Calculated properties

| Formula | Space group | Case | Functional | Remark | Result |
|---|---|---|---|---|---|
| IGZO | #10 | Re_{Ga} defect, Ga and Zn ordered in rows, charge +2, spin 1, about Cs symmetry | HSE06 | - | total net spin on gallium atoms 0.01 electrons; total net spin on indium atoms 0.01 electrons; total net spin on oxygen atoms 0.53 electrons; total net spin on rhenium atoms 1.43 electrons; total net spin on zinc atoms 0.01 electrons |
| hexagonal gallium nitride | - | P_{N}-Mn_{Ga} associate, charge 0, spin 2, about C3v symmetry | PBEsol on HSE06 geometries | - | total net spin on gallium atoms 0.16 electrons; total net spin on manganese atoms 3.54 electrons; total net spin on nitrogen atoms 0.38 electrons; total net spin on phosphorus atoms -0.08 electrons |
| β-gallium(III) oxide | #12 | Li_{Ga}-In_{Ga} associate, charge -1, spin 1/2, on the Ga site with 4 O at a mean 1.84 Å and the Ga site with 6 O at a mean 2.00 Å, about C1 symmetry | HSE06 | - | total net spin on gallium atoms -0.01 electrons; total net spin on indium atoms 0.00 electrons; total net spin on lithium atoms 0.00 electrons; total net spin on oxygen atoms 1.02 electrons |
| 3C-gallium phosphide | - | Te_{P}-Si_{Ga} associate, charge +1, spin 1/2, about C3v symmetry | PBEsol on HSE06 geometries | this charge is never the stable one | total net spin on gallium atoms 0.33 electrons; total net spin on phosphorus atoms 0.31 electrons; total net spin on silicon atoms 0.34 electrons; total net spin on tellurium atoms 0.03 electrons |
| bixbyite indium(III) oxide | - | N_{O}-Ga_{In} associate, charge +3, spin 1, on the In site with 6 O at a mean 2.19 Å, about C1 symmetry | PBEsol on HSE06 geometries | the ground state is unsure | total net spin on gallium atoms 0.05 electrons; total net spin on indium atoms 0.05 electrons; total net spin on nitrogen atoms 1.06 electrons; total net spin on oxygen atoms 0.83 electrons |
| ordered Hf0.5Zr0.5O2 | #7 | Ta_{Hf}-Ga_{Hf} associate, polar orthorhombic phase, Hf and Zr in alternate (001) planes, charge -1, spin 1/2, about C1 symmetry | HSE06 | - | total net spin on gallium atoms 0.00 electrons; total net spin on hafnium atoms 0.01 electrons; total net spin on oxygen atoms 0.22 electrons; total net spin on tantalum atoms 0.70 electrons; total net spin on zirconium atoms 0.07 electrons |